DFT results

Task: estimate the rVV10 result for Se5S3 (P1) (remark: doubtful).
Answer: me* 0.61 m_e

Task: estimate the DFT (r2SCAN) result for SiGe9 (No. 119).
Answer: me* 0.14 m_e

Task: estimate the r2SCAN+D3(BJ) result for KRbRuSe2Cl4 (I-4m2) (remark: doubtful: the gap is so narrow that the bands may be inverted).
Answer: me* 0.61 m_e

Task: estimate the rVV10 result for W2Mo2Te5SSe2 (No. 6) (remark: doubtful: it relaxed to a cell whose proportions differ from the given one's by over 8%).
Answer: me* 0.62 m_e